4H-SiC (P63mc), vacancy on the C sublattice paired with a Ga-on-Si substitution, 4H polytype, charge 0, spin 1/2, on the hexagonal site of Si and the quasi-cubic site of C, about Cs symmetry, nucleus: C with 4 Si at 1.87 to 1.89 Å, 1.87 Å from the atom with the most spin, mean of 2 alike by HSE06 hybrid DFT → ¹³C hyperfine tensor eigenvalue with the smallest absolute value 23.3 MHz, principal ¹³C hyperfine coupling constant of intermediate magnitude 23.5 MHz, A(¹³C) principal value (largest in magnitude) 34.0 MHz, core contribution to A_iso(¹³C) -2.78 MHz
cubic C (Fd-3m), substitutional Mo dopant, charge 0, spin 1, about Td symmetry, nucleus: C with 4 C at 1.54 to 1.56 Å, 2.96 Å from the atom with the most spin, mean of 12 alike by HSE06 hybrid DFT → ¹³C hyperfine tensor eigenvalue with the smallest absolute value -0.73 MHz, principal ¹³C hyperfine coupling constant of intermediate magnitude -0.83 MHz, A(¹³C) principal value (largest in magnitude) 1.30 MHz, core contribution to A_iso(¹³C) 0.14 MHz